Simulation summary

Formula  Symmetry  Functional  Result
Tl2InBr3  P-3m1  r2SCAN+rVV10  formation energy -0.87 eV per atom
Ti6InSb  Pm-3, no. 200  DFT (PBE)  volume 18.0 Å³ per atom